Simulation summary

r²SCAN+rVV10 shifted to the HSE06 gap run on monoclinic C15H14FNO2 in C2 finished: photon energy hν at the 1 per micron onset of direct absorption = 3.75 eV, calculated offset of the absorption onset above the band gap = 0.21 eV, photon energy hν at the 10 per micron onset of direct absorption = 3.79 eV, direct absorption coefficient at 589 nm = 0.00 per μm, ideal solar cell efficiency η (thickness L = 0.5 μm, direct absorption) = 0.4 %
r²SCAN shifted to the HSE06 gap run on monoclinic EuHfF7 in P21 finished: photon energy hν at the 1 per micron onset of direct absorption = 5.12 eV, calculated offset of the absorption onset above the band gap = 0.01 eV, photon energy hν at the 10 per micron onset of direct absorption = 11.17 eV, direct absorption coefficient at 589 nm = 0.00 per μm, ideal solar cell efficiency η (thickness L = 0.5 μm, direct absorption) = 0.0 %
r²SCAN shifted to the HSE06 gap run on hexagonal AcH2F in P63/mmc finished: photon energy hν at the 1 per micron onset of direct absorption = 3.84 eV, calculated offset of the absorption onset above the band gap = 0.53 eV, photon energy hν at the 10 per micron onset of direct absorption = 4.66 eV, direct absorption coefficient at 589 nm = 0.00 per μm, ideal solar cell efficiency η (thickness L = 0.5 μm, direct absorption) = 0.1 %
r²SCAN shifted to the HSE06 gap run on orthorhombic Be4H7Cl in Pmn21 finished: photon energy hν at the 1 per micron onset of direct absorption = 7.24 eV, calculated offset of the absorption onset above the band gap = 0.12 eV, photon energy hν at the 10 per micron onset of direct absorption = 7.53 eV, direct absorption coefficient at 589 nm = 0.00 per μm, ideal solar cell efficiency η (thickness L = 0.5 μm, direct absorption) = 0.0 %
r²SCAN shifted to the HSE06 gap run on Ra2NpCmO6 in C2/m finished: photon energy hν at the 1 per micron onset of direct absorption = 3.21 eV, calculated offset of the absorption onset above the band gap = 0.16 eV, photon energy hν at the 10 per micron onset of direct absorption = 4.50 eV, direct absorption coefficient at 589 nm = 0.00 per μm, ideal solar cell efficiency η (thickness L = 0.5 μm, direct absorption) = 1.8 %
r²SCAN shifted to the HSE06 gap run on rhombohedral ordered Sr0.5Ca0.5O in R-3m finished: photon energy hν at the 1 per micron onset of direct absorption = 5.19 eV, calculated offset of the absorption onset above the band gap = 0.26 eV, photon energy hν at the 10 per micron onset of direct absorption = 5.41 eV, direct absorption coefficient at 589 nm = 0.00 per μm, ideal solar cell efficiency η (thickness L = 0.5 μm, direct absorption) = 0.0 %
r²SCAN shifted to the HSE06 gap run on monoclinic Al8O5(BO4)(BO3)3 in C2/m finished: photon energy hν at the 1 per micron onset of direct absorption = 7.48 eV, calculated offset of the absorption onset above the band gap = 1.29 eV, photon energy hν at the 10 per micron onset of direct absorption = 8.90 eV, direct absorption coefficient at 589 nm = 0.00 per μm, ideal solar cell efficiency η (thickness L = 0.5 μm, direct absorption) = 0.0 %
r²SCAN+rVV10 shifted to the HSE06 gap run on hungchaoite (MgB4O5(OH)4·7H2O) finished: photon energy hν at the 1 per micron onset of direct absorption = 7.88 eV, calculated offset of the absorption onset above the band gap = 0.73 eV, photon energy hν at the 10 per micron onset of direct absorption = 9.15 eV, direct absorption coefficient at 589 nm = 0.00 per μm, ideal solar cell efficiency η (thickness L = 0.5 μm, direct absorption) = 0.0 %
r²SCAN+rVV10 shifted to the HSE06 gap run on rhombohedral Rb3K3CaBr8 in R-3m finished: photon energy hν at the 1 per micron onset of direct absorption = 5.69 eV, calculated offset of the absorption onset above the band gap = 0.02 eV, photon energy hν at the 10 per micron onset of direct absorption = 6.44 eV, direct absorption coefficient at 589 nm = 0.00 per μm, ideal solar cell efficiency η (thickness L = 0.5 μm, direct absorption) = 0.0 %
r²SCAN shifted to the HSE06 gap run on tetragonal CsCaH2F in P4/mmm finished: photon energy hν at the 1 per micron onset of direct absorption = 4.24 eV, calculated offset of the absorption onset above the band gap = 0.04 eV, photon energy hν at the 10 per micron onset of direct absorption = 5.62 eV, direct absorption coefficient at 589 nm = 0.00 per μm, ideal solar cell efficiency η (thickness L = 0.5 μm, direct absorption) = 0.0 %
r²SCAN+rVV10 shifted to the HSE06 gap run on FrAuH2 in R-3m finished: photon energy hν at the 1 per micron onset of direct absorption = 4.33 eV, calculated offset of the absorption onset above the band gap = 0.29 eV, photon energy hν at the 10 per micron onset of direct absorption = 4.52 eV, direct absorption coefficient at 589 nm = 0.00 per μm, ideal solar cell efficiency η (thickness L = 0.5 μm, direct absorption) = 0.0 %
r²SCAN shifted to the HSE06 gap run on triclinic barium pyroborate (Ba2B2O5) in P-1 finished: photon energy hν at the 1 per micron onset of direct absorption = 6.21 eV, calculated offset of the absorption onset above the band gap = 0.58 eV, photon energy hν at the 10 per micron onset of direct absorption = 6.93 eV, direct absorption coefficient at 589 nm = 0.00 per μm, ideal solar cell efficiency η (thickness L = 0.5 μm, direct absorption) = 0.0 %